Computed values

formula & space group & case & functional & calculated band gap [eV] \\
\hline
AuInSe2 & - & ultrathin sheet & PBE+D3 & 0.00 \\
trigonal Hf2S2TeSe & P3m1, trigonal & m/n superlattice, m = 1, n = 1 & HSE06 & 0.00 \\